Computed values

| formula | case | method | d(Ru–Si) of the new bond in the product [Å] | d(C–Si) of the new bond in the product [Å] |
|---|---|---|---|---|
| Si(100)-(2×1), with one H on each dimer atom | reaction RuCpEt(CO)2 → Ru(C5H5)(CO)2* + Et* (opening one of the surface's Si-Si bonds; RuCpEt(CO)2 = dicarbonyl(cyclopentadienyl)(ethyl)ruthenium), 1.18 nm² cell | r2SCAN+rVV10 | 2.44 | 1.89 |